{"formula": "gas-phase reaction Al(CH3CH(CH2)CH3)2(CH3) → Al(CH3CH(CH2)CH3)2 + CH3", "xc": "a collision-limit estimate on ωB97M(2)//PBE0-D3(BJ) with Lindemann falloff", "remark": "not checked against measurements", "log₁₀ kub (s⁻¹), upper bound at T = 300 °C and p(N2) = 100 Pa": -14.3}